DFT results

crystal, symmetry, system, theory, result
SrLiSn, P6_3/mmc, under biaxial strain of +1% in the (0001) plane, TPSS, strain energy 1.379 meV atom⁻¹; average in-plane stress (σxx + σyy)/2 (tensile > 0) 0.773 GPa
galena (lead sulphide), -, under +1.2% shear between [001] and [110], PET-MAD-S 1.6 (machine-learned potential), strain energy 0.173 meV atom⁻¹; shear stress 0.186 GPa
Fe3C2, I4/mmm, "(001) in-plane biaxial strain of +1.5%, no out-of-plane cell relaxation", MACE-MPA-0 (machine-learned potential), strain energy 5.637 meV atom⁻¹; average in-plane stress (σxx + σyy)/2 (tensile > 0) 6.362 GPa
CoSe (cobalt monoselenide), Cmcm, under biaxial strain of +2% in the (001) plane, MACE-MPA-0 (machine-learned potential), strain energy 8.258 meV atom⁻¹; average in-plane stress (σxx + σyy)/2 (tensile > 0) 4.238 GPa
NaLaHfSnO6, I-4, -0.8% uniaxial strain along [110], PET-OMAD-S (machine-learned potential), "strain energy 0.480 meV atom⁻¹; uniaxial stress (+ tensile, − compressive) -1.705 GPa"
NaInSe2, R-3m, +1.2% uniaxial strain along [1-100], revPBE+D3(BJ), "strain energy 0.809 meV atom⁻¹; uniaxial stress (+ tensile, − compressive) 0.922 GPa"
CrTiNbN3, P3m1, under biaxial strain of -1% in the (0001) plane, PET-OMat-S (machine-learned potential), strain energy 2.460 meV atom⁻¹; average in-plane stress (σxx + σyy)/2 (tensile > 0) -4.000 GPa
SnS2 (tin(IV) sulfide), Fd-3m, under biaxial strain of +1.5% in the (001) plane, PET-OMat-S (machine-learned potential), strain energy 2.141 meV atom⁻¹; average in-plane stress (σxx + σyy)/2 (tensile > 0) 0.904 GPa
α-caustic soda, -, under biaxial strain of +4.5% in the (001) plane, PBEsol, strain energy 7.409 meV atom⁻¹; average in-plane stress (σxx + σyy)/2 (tensile > 0) 2.451 GPa
AgIn, P-6m2, +1% uniaxial strain along [11-20], SevenNet-0 (machine-learned potential), "strain energy 0.018 meV atom⁻¹; uniaxial stress (+ tensile, − compressive) 0.024 GPa"
CdI2 (cadmium(II) iodide), -, "2D slab, both in-plane lattice constants changed by +0.8%", PET-MAD-S 1.6+D3(BJ) (machine-learned potential), strain energy 0.721 meV atom⁻¹; mean normal membrane stress (tension positive) 0.273 N/m
Cs2PbO3, Cmc21, "+2% uniaxial strain along [001], other dimensions held", PET-MAD-S 1.6 (machine-learned potential), "strain energy 2.575 meV atom⁻¹; uniaxial stress (+ tensile, − compressive) 1.813 GPa"
Sr2TiNbO6, P4/mmm, -2% biaxial strain in the (001) plane, MACE-MPA-0 (machine-learned potential), strain energy 12.62 meV atom⁻¹; average in-plane stress (σxx + σyy)/2 (tensile > 0) -8.176 GPa
GeSi2O6, C2, under biaxial strain of -1.6% in the (001) plane, PBEsol, strain energy 2.095 meV atom⁻¹; average in-plane stress (σxx + σyy)/2 (tensile > 0) -1.266 GPa
hexagonal boron nitride, -, under +3.38% shear between [11-20] and [1-100], rev-vdW-DF2, strain energy 10.87 meV atom⁻¹; shear stress 11.56 GPa
MoS2 (molybdenum(IV) sulfide), -, "2D slab, +1.6% in-plane uniaxial strain perpendicular to the shortest lattice vector, other dimensions fixed", PBE, strain energy 2.709 meV atom⁻¹; uniaxial membrane stress (negative in compression) 1.998 N/m